Simulation summary

## amorphous SiO2 with 4.1 OH per nm², reaction O-H* + O-POCl2* → (O)2POCl* + HCl (later ligand exchange; following O-H* + POCl3 → O-POCl2* + HCl; the grafted P is bonded to one O of the surface), 1.45 nm² cell
transition-state theory on ωB97M-V//r²SCAN+rVV10 with a CCSD(T) cluster correction results
remark: r2SCAN+rVV10 missed its lab check on barriers; one patch of a glass that a learned potential made
common logarithm of the reaction rate constant over the barrier (s⁻¹) at T = 100 °C: -15.9
common logarithm of the reaction rate constant over the barrier (s⁻¹) at T = 200 °C: -10.1
common logarithm of the reaction rate constant over the barrier (s⁻¹) at T = 300 °C: -6.3
common logarithm of the reaction rate constant over the barrier (s⁻¹) at T = 400 °C: -3.7